Simulation summary

[r2SCAN] D019 Mg₃Y (P6₃/mmc, No. 194), Mg_Y⁰ center, 24-atom cell, Y-rich: defect formation energy = 0.93 eV
[HSE06] FeTeO₃F (P2₁/c, No. 14), Cuᵢ⁰ center, 48-atom cell (remark: not the ground state): theoretical widest DOS gap near the Fermi level EF = 1.387 eV, theoretical energy of the lowest unoccupied state relative to the highest occupied state = 0.809 eV, net spin magnetic moment per cell = 39 Bohr magnetons, largest on-site spin moment = 4.194 Bohr magnetons